DFT results

Crystal & Space group & Case & Theory & Result & experiment \\
\hline
tetragonal ZnV$_2$O$_6$ (zinc metavanadate) & I4$_1$/amd & - & r²SCAN+U & density 2.11 g/cm³ & ZnV2O6 (C2): density 4.38 g/cm³ (single crystal, X-ray density) \\
hexagonal Cr$_2$VS$_3$ & P6$_3$/mcm & - & DFT-r2SCAN & density 4.36 g/cm³; cohesive energy 4.42 eV/atom; states at Fermi level 0.40 per eV per atom & - \\
Ba3Co3O8 & C2/c & - & r²SCAN+U & density 5.70 g/cm³ & - \\
Ca3U2O9 & C2/c & - & r²SCAN+rVV10 & density 5.66 g/cm³; cohesive energy 6.43 eV/atom & - \\
K2CdSiTe4 & I-42m & - & r²SCAN+rVV10 & density 4.66 g/cm³; energy above competing phases -30 meV/atom; cohesive energy 3.00 eV/atom & - \\
Cs2NiPdCl6 & P-3m1 & - & r²SCAN+U & density 4.08 g/cm³ & - \\
rhombohedral Ac$_2$NiCoO$_6$ & R-3 & - & r²SCAN+U & density 9.26 g/cm³; energy above competing phases -11 meV/atom & - \\
monoclinic TbNbO$_4$ (terbium niobate) & C2/m & - & DFT-r2SCAN & density 5.67 g/cm³; energy above competing phases 123 meV/atom & - \\
PbFCl-type barium fluorobromide & - & - & DFT-r2SCAN & density 5.13 g/cm³; energy above competing phases -66 meV/atom; cohesive energy 4.86 eV/atom & density 4.96 g/cm³ (tetragonal) \\
hexagonal Li$_2$W$_2$CN$_2$ & P6$_3$/mmc & - & DFT-r2SCAN & density 10.89 g/cm³; cohesive energy 5.81 eV/atom; states at Fermi level 0.05 per eV per atom & - \\
tetragonal Ba$_4$CoFe$_3$O$_{11}$ & P4/mmm & - & DFT-r2SCAN & density 6.33 g/cm³; cohesive energy 5.25 eV/atom; states at Fermi level 0.25 per eV per atom & - \\
tetragonal ThNi$_2$Ge$_2$ & I4/mmm & - & DFT-r2SCAN & density 9.81 g/cm³; energy above competing phases 21 meV/atom; cohesive energy 5.32 eV/atom; states at Fermi level 0.50 per eV per atom & - \\
tetragonal Na$_4$Fe$_2$SiAs$_4$ & I-42m & - & DFT-r2SCAN & density 3.80 g/cm³; energy above competing phases 135 meV/atom; cohesive energy 3.02 eV/atom & - \\
hexagonal ZrV$_2$B$_6$ & P6/mmm & - & DFT-r2SCAN & density 5.56 g/cm³; energy above competing phases 35 meV/atom; cohesive energy 6.63 eV/atom; states at Fermi level 0.31 per eV per atom & - \\
hexagonal Pa$_2$O$_5$ (protactinium pentoxide) & P6$_3$/mmc & spin-restricted & r²SCAN+U & density 9.46 g/cm³ & Pa2O5 (cubic fluorite-related, Fm-3m): density 11.14 g/cm³ \\
hexagonal U$_3$ZrSb$_5$ & P6$_3$/mcm & - & DFT-r2SCAN & density 9.85 g/cm³; energy above competing phases -53 meV/atom; cohesive energy 4.62 eV/atom; states at Fermi level 0.57 per eV per atom & - \\
orthorhombic MoBeB & Pnma & - & DFT-r2SCAN & density 6.80 g/cm³; cohesive energy 5.60 eV/atom; states at Fermi level 0.32 per eV per atom & - \\
orthorhombic ScCrO$_3$ (scandium chromite) & Pnma & - & DFT-r2SCAN & density 4.85 g/cm³; cohesive energy 6.34 eV/atom & - \\
tetragonal SrPd$_2$Cd$_2$ & I4/mmm & - & DFT-r2SCAN & density 7.44 g/cm³; energy above competing phases 98 meV/atom; cohesive energy 2.87 eV/atom; states at Fermi level 0.34 per eV per atom & - \\
Ca2LaTl & I-4 & - & r²SCAN+rVV10 & density 4.94 g/cm³; cohesive energy 3.07 eV/atom & - \\
tetragonal ScMnCo$_4$Al$_2$ & I4$_1$/amd & - & DFT-r2SCAN & density 6.53 g/cm³; cohesive energy 4.54 eV/atom; states at Fermi level 0.34 per eV per atom & - \\
β-silver cadmium iodide & I-4 & - & r²SCAN+rVV10 & density 5.45 g/cm³; energy above competing phases 18 meV/atom; cohesive energy 2.37 eV/atom & - \\
SbBr3Cl6 & C2 & - & r²SCAN+D4 & density 2.49 g/cm³; energy above competing phases 43 meV/atom & - \\
rhombohedral Ca$_{15}$Sc$_2$P$_3$ & R-3m & - & DFT-r2SCAN & density 1.78 g/cm³; cohesive energy 2.94 eV/atom & - \\